NbTcTe [F-43m], (110) surface; DFT (r2SCAN); vacuum work function: 3.83 eV
monoclinic AlMn₂CuO₆ [C2/m]; r2SCAN+U; calculated density: 4.15 g cm⁻³; energy relative to competing phases: 86 meV per atom
WIrAl [F-43m], (210) surface; DFT (r2SCAN); surface energy per unit area: 2.60 J/m²
orthorhombic Y₄LaBaO₈ [Pmc2₁]; DFT (r2SCAN); compression modulus: 125 GPa
perovskite SrHfS3 [Pnma], P on S's site; r2SCAN+rVV10, against HSE06's band edges; acceptor PL peak energy: 0.80 eV; classical carrier capture barrier ΔEb: 0.34 eV
tetragonal thallium indium diselenide(100) surface; r2SCAN+rVV10; surface energy per unit area: 0.34 J/m²
tetragonal NbSn₂O₄ [P4₂/m]; a learned potential, on slabs that it relaxed and DFT didn't; mean surface energy γ of the equilibrium morphology (slabs relaxed by ML force field, not by DFT): 0.70 J/m²; surface area share of the dominant form in the equilibrium morphology (slabs relaxed by ML potential, not DFT): 49 %; Wulff shape flatness (MLIP-relaxed slabs, no DFT relaxation): 1; Wulff shape elongation (MLIP-relaxed slabs, no DFT relaxation): 1.62; Wulff shape sphericity (MLIP-relaxed slabs, no DFT relaxation): 0.90
orthorhombic Al₆Cd₅O₁₄ [Cmc2₁]; DFT (r2SCAN); formation energy: -2.44 eV per atom
Rb2CaF4 [I4/mmm]; DFT (r2SCAN); compression modulus: 41 GPa
triclinic Pd₂Ni₁₃(012) surface [P-1]; DFT (r2SCAN); vacuum work function: 4.66 eV
CaNb2O6 [Pbcn]; hybrid DFT (HSE06); theoretical Eg (direct): 5.42 eV; theoretical band gap with SOC: 5.33 eV
monoclinic Ga₃ZnNi₆ [P2₁/m]; DFT (r2SCAN); calculated density: 9.04 g cm⁻³; energy relative to competing phases: 43 meV per atom; crystal binding energy relative to isolated atoms: 4.07 eV per atom; density of states at the Fermi energy: 0.48 per eV per atom